{"compound": "LiHgBi", "space_group": "Pnma", "system": "(410) surface", "method": "r2SCAN+D4", "surface energy γ [J/m²]": 0.45}
{"compound": "Fe5Si3", "space_group": "I4/mcm", "system": "(110) surface", "method": "r²SCAN", "surface energy γ [J/m²]": 2.04}
{"compound": "Ti3W2B4C3", "space_group": "P-6m2", "system": "(10-12) surface", "method": "r²SCAN", "surface energy γ [J/m²]": 3.29}
{"compound": "Cr₃Ti₂HfGe₃", "space_group": "Pnma", "system": "(110) facet", "method": "r²SCAN", "surface energy γ [J/m²]": 1.97}